DFT results

DFT (PBEsol) run on Zr6CuBi2 (P31m, No. 157), substitutional Sb on the Bi site, 1 out of 6 finished: density of states within about 0.4 eV of the Fermi level = 0.841 states/eV per atom
optPBE-vdW run on L10 AuCu (P4/mmm, No. 123), substitutional Cr on the Au site, 1 out of 16 finished: density of states within about 0.4 eV of the Fermi level = 0.300 states/eV per atom, spin polarisation near the Fermi level = -3.81 %, largest spin moment on one atom = 3.358 μB
mBEEF run on Pd3AuBi2Sb6 (R-3), P substituting for Bi, 1 in 8 finished: density of states within about 0.4 eV of the Fermi level = 0.387 states/eV per atom
DFT (PBEsol) run on YGe (Pnma, No. 62), substitutional Al on the Ge site, 1 out of 16 finished: density of states within about 0.4 eV of the Fermi level = 0.514 states/eV per atom